Computed values

NaAgLi2H8N4 in C2, +3.6% strain applied along the [001] axis; HSE06@PBE; calculated band gap: 3.5 eV
Ge5Si7 in P1, lattice fixed to that of Sn5Si7; PBE; calculated band gap: 0.0 eV